Computed values

crystal  space group  case  functional  remark  formation energy [eV]
tetragonal WPd<sub>2</sub>Ag  P4/mmm, No. 123  neutral V<sub>Pd</sub>, supercell size: 32 atoms, reference: pure elements  r2SCAN+SOC  doubtful: it includes the strain energy of another functional's geometry  2.15